{"formula": "Ti5Mn4Co intermetallic", "sg": "P4/mmm", "case": "(110) surface plane, 8.3 Å thin film", "xc": "PBEsol", "work function [eV]": 4.59}
{"formula": "sodium lithium niobium selenide NaLiNb2Se4", "sg": "P-3m1", "case": "(10-10) surface plane, 15.1 Å thin film", "xc": "SOGGA", "work function [eV]": 4.30}
{"formula": "LaYAu4 intermetallic", "sg": "P4/mmm", "case": "(110) surface plane, 10.6 Å thin film", "xc": "PBEsol", "work function [eV]": 3.41}
{"formula": "NbPd intermetallic", "sg": "P4/mmm", "case": "(101) surface plane, 11.5 Å thin film", "xc": "PBEsol", "work function [eV]": 4.74}
{"formula": "TiAu9 intermetallic", "sg": "C2/m", "case": "(010) surface plane, 4.0 Å thin film", "xc": "HSEsol", "work function [eV]": 4.89}
{"formula": "manganese antimonide Mn3Sb2", "sg": "R-3m", "case": "(10-11) surface plane, 13.4 Å thin film", "xc": "PBEsol", "remark": "doubtful", "work function [eV]": 4.49}
{"formula": "TaAs2", "case": "(101) film, about 10 Å thick", "xc": "N12", "work function [eV]": 4.42}
{"formula": "Ti2Pt2Pd intermetallic", "sg": "P4/mbm", "case": "(100) surface plane, 10.9 Å thin film", "xc": "LDA", "work function [eV]": 4.27}
{"formula": "hafnium tantalum selenide HfTaSe", "sg": "P4/nmm", "case": "two-dimensional crystal, 1L", "xc": "vdW-DF3-opt2", "work function [eV]": 4.27}
{"formula": "barium lanthanum telluride BaLaTe2", "sg": "R-3m", "case": "(11-20) surface plane, 4.6 Å thin film", "xc": "r²SCAN", "work function [eV]": 2.36}
{"formula": "ErZn2 intermetallic", "sg": "Imma", "case": "(110) surface plane, 3.7 Å thin film", "xc": "PBEsol", "work function [eV]": 3.16}
{"formula": "MoNi2Al", "sg": "P4/mmm", "case": "(110) surface, 3.8 Å film", "xc": "LDA", "work function [eV]": 4.67}
{"formula": "lanthanum platinum germanide La3Pt3Ge", "sg": "P-1", "case": "(010) surface plane, 10.9 Å thin film", "xc": "HSE06", "work function [eV]": 2.59}
{"formula": "MnNi2Zn intermetallic", "sg": "Fm-3m", "case": "(110) surface plane, 8.0 Å thin film", "xc": "PBEsol", "work function [eV]": 4.78}
{"formula": "BaPdNiGa", "sg": "R3m", "case": "(11-20) surface, 4.3 Å film", "xc": "HSE06", "work function [eV]": 3.39}
{"formula": "MnFe5Ni4", "sg": "P4mm", "case": "(110) surface, 6.9 Å film", "xc": "SOGGA", "remark": "doubtful: the run may have ended in a false, metastable or unconverged electronic or spin state", "work function [eV]": 4.53}